When cubic Pb₂HfTiO₆ (space group Fm3̄m, no. 225) is calculated with SevenNet-0 (machine-learned potential), the longitudinal wave velocity of the polycrystalline aggregate is 5.194 km/s, the aggregate shear-wave velocity V_S is 2.517 km/s and the θ_D from elastic constants is 354.6 K.

We ran DFT (PBEsol) on rock-salt hafnium nitride and found that its longitudinal wave velocity of the polycrystalline aggregate is 6.062 km/s, its aggregate shear-wave velocity V_S is 3.458 km/s and its θ_D from elastic constants is 509.7 K. Experiment gives it a Debye temperature of 421 K (B1, calorimetric, computed per mole of metal atoms only, low-temperature specific heat).

We ran DFT (LDA) on orthorhombic Al₃PAs₂ (space group Imm2, no. 44) and found that its longitudinal wave velocity of the polycrystalline aggregate is 6.423 km/s, its aggregate shear-wave velocity V_S is 3.654 km/s and its θ_D from elastic constants is 434.8 K.

When cubic ZrPtSi (space group F4̄3m, no. 216) is calculated with PET-OMat-S+D3(BJ) (machine-learned potential), the longitudinal wave velocity of the polycrystalline aggregate is 5.139 km/s, the aggregate shear-wave velocity V_S is 2.648 km/s and the θ_D from elastic constants is 333.1 K.